Calculated properties

PET-MAD-S 1.6 (machine-learned potential) run on Ga2Al3As4Sb (Imm2), F_i^× center, 30-site supercell, all Δμ = 0 relative to the elemental phases finished: formation energy = -3.07 eV
r2SCAN run on Ag4Cu (I4/m), (100) slab, 9.5 Å slab finished: work function = 4.03 eV
mBEEF run on hexagonal magnesium boron nitride, Cr_B center, sublattice concentration 1/8 finished: substitution energy = 4.13 eV
HSE06 run on Sr2CaAg2 (P4/mbm), Ag_Ca^× center, 30-atom simulation cell finished: density of states within about 0.4 eV of the Fermi level = 0.553 states/eV per atom
MGGAC run on Ba2Nb5O9 (P4/mmm), In substituting for Nb (5-fold site), 1 in 10 finished: density of states within about 0.4 eV of the Fermi level = 0.202 states/eV per atom
r2SCAN run on LuCoH3 (Cmcm), (100) surface, 3.5 Å film finished: ionization energy = 2.81 eV
r2SCAN run on Zr3C2 (R-3m), H_i^× center, carbon-rich, 35 atoms/cell finished: formation energy = -0.82 eV
PET-OMat-S (machine-learned potential) run on Cu4Zn3Al2 (P-3m1), (10-10) surface, 14.3 Å film (remark: doubtful: the cells may differ in a second way, such as a distortion that only some of them made, so their differences needn't come from the stated change) finished: surface energy = 0.93 J/m²
PBEsol run on Hf7ZrN8 (P-1), S_N center (site 3 of 4), sublattice concentration 1/16 finished: substitution energy = 2.66 eV
HSE06 run on ZnGa4As4S (R3m), (11-20) slab, 7.9 Å slab finished: calculated smallest direct gap = 2.123 eV
PBEsol run on Pd2CoCuO4 (P2/m) finished: density of states within about 0.4 eV of the Fermi level = 0.620 states/eV per atom, spin polarisation near the Fermi level = -13.22 %, largest spin moment on one atom = 0.466 μB
HSE06 run on pyrite-type zinc peroxide, (110) slab, 8.6 Å slab finished: ionization energy = 6.38 eV
r2SCAN run on ZrRuPdGa (I-4m2), (100) surface, 8.4 Å film finished: density of states within about 0.2 eV of the Fermi level = 0.526 states/eV per atom
PET-OMat-S (machine-learned potential) run on Hf3ZrNi6 (Cm) finished: transverse speed of sound in a polycrystal = 2.008 km/s, elastic Debye temperature = 272.7 K
LDA run on Heusler ScPd2Sn, (110) slab, 11.5 Å slab (remark: doubtful: it includes the strain energy of another functional's geometry) finished: surface energy = 1.39 J/m²
r2SCAN+SOC run on YPd2Sn (Fm-3m), (110) surface, 4.7 Å film finished: work function = 3.28 eV
PBEsol run on Fe2CuGa3 (P4/mmm) finished: lattice constant a = 2.869 Å, lattice constant c = 8.938 Å, density = 8.678 g/cm³, mean distance to the nearest neighbour = 2.492 Å, mean distance from Ga to its 14 nearest neighbours = 2.684 Å
HISS+SOC run on TaNi2Al3 (P4/mmm), (110) surface, 8.1 Å film (remark: doubtful: it includes the strain energy of another functional's geometry) finished: surface energy = 2.14 J/m²
DD-r2SCANH run on RbNaMg2Bi2 (P4mm), v_Na^× center, 24-atom simulation cell finished: calculated gap between filled and empty levels = 0.000 eV, largest spin moment on one atom = 0.119 μB
r2SCAN+SOC run on BaIr (P63/mmc), (11-20) surface, 7.9 Å film (remark: doubtful) finished: density of states within about 0.2 eV of the Fermi level = 0.575 states/eV per atom
r2SCAN run on Hf3Co2Au3 (P-62m), Li_Au center, sublattice concentration 1/9 finished: lattice constant a = 6.983 Å, lattice constant c = 3.162 Å, mean distance from the doped site to its 12 nearest neighbours = 2.951 Å, change in volume per atom = -0.369 %
HSE06 run on PbSn5Te6 (C2/m) (remark: doubtful: it includes the strain energy of another functional's geometry) finished: formation energy = -0.30 eV per atom
r2SCAN run on Ba2AgCuTe2F2 (P-4m2), Bi substituting for Te, 1 in 8 finished: lattice constant a = 4.500 Å, lattice constant c = 9.566 Å, mean distance from the doped site to its 4 nearest neighbours = 2.756 Å, change in volume per atom = 0.498 %
AM05 run on LaZr2Sn (Cmcm) finished: calculated band gap = 0.00 eV